compound; system; method; remark; result
N_O substitutional defect near the Al₂O₃/Al₀.₂₅Ga₀.₇₅N(0001) interface; 4.7 Å into the amorphous Al2O3 from interface 1, the Ga face, (0001), of Al0.25Ga0.75N against Al2O3, at a site bonded to 3 Al; HSE06; "one site in one model; this method missed its lab check"; isotropic N-14 hyperfine coupling constant of the atom with the largest spin density, charge state +2 26.3 MHz
a-Hf₂Si₂O₅N₂; reaction Hf-O + NH3 → Hf-NH2 + H-O of one molecule with one Hf-O bond, at one 2.03 Å bond picked as typical, with the attacked Hf bonded to 5 O and 1 N, and the leaving O to 1 Si and 2 Hf at angles of 84° and 131° to the bond; rev-vdW-DF2 on r2SCAN+rVV10 geometries; "not checked against measurements; a learned potential made the glass; other bonds change too; the search is unsure in glasses with a metal"; pre-reactive complex energy relative to the separated reactants (free molecule and empty glass) 0.29 eV
fluorinated anatase TiO2(001), with 4.7 terminal F per nm²; recoil ejection of F from the surface, kick along the outward normal to the F atom, which has 1 F-Ti bond to the surface and is outermost, 1.28 nm² cell at 0 K, one trajectory after a recoil of 7.188 eV; r2SCAN molecular dynamics; -; "E_kin,⊥ of the F atom at 6.54 fs 5.73 eV; E_kin,⊥ of the F atom at 14.17 fs 3.85 eV; E_kin,⊥ of the F atom at 23.44 fs 2.46 eV; E_kin,⊥ of the F atom at 32.68 fs 1.73 eV; E_kin,⊥ of the F atom at 47.93 fs 1.16 eV; E_kin,⊥ of the F atom at 62.62 fs 0.96 eV"
the fourth transition state in the aqueous cleavage of the Si-N bond of Si(OH)3-N(CH3)SiH3 (a cluster model of SiCN) by F⁻; "3 further explicit waters, etchant at 1 mol/L, associative path; at this point: Si-N breaks"; B3LYP-D4/C-PCM; -; "Si-N bond distance (bond to the leaving group) 2.353 Å; absolute value of the imaginary frequency 175 cm⁻¹"
gas-phase proton-transfer reaction GeH₄ + HBr → GeH₃Br + H₂; -; transition-state theory with Eckart tunneling on CCSD(T)//ωB97X-D3(BJ); "the same calculation in ωB97M-V missed its lab check on rates; its basis overbinds saddles with such heavy atoms, so the barrier is probably too low"; "decadic logarithm of the reaction rate constant in cm³ per molecule per second at 100 °C in the high-pressure limit -35.9; decadic logarithm of the reaction rate constant in cm³ per molecule per second at 200 °C in the high-pressure limit -30.8; decadic logarithm of the reaction rate constant in cm³ per molecule per second at 300 °C in the high-pressure limit -27.4; decadic logarithm of the reaction rate constant in cm³ per molecule per second at 400 °C in the high-pressure limit -25.0"
the reaction CH2CHCH2* → CH2CHCH* + H* on Ir(100); -; RPBE//rev-vdW-DF2; not checked against measurements; reaction energy with each species adsorbed separately -0.20 eV
hexagonal germanium dioxide; hydrogen at an interstitial site next to fluorine incorporated on the oxygen sublattice, charge 0, atom: F with 1 Ge at 1.75 Å, part of the defect; r2SCAN; -; ground-state Bader charge of F -0.73 e
H-adatom-decorated Ni_W in isolated 1L 2H-WSe₂; -; rev-vdW-DF2; -; favored charge state with the Fermi energy at the gap centre 0.00 e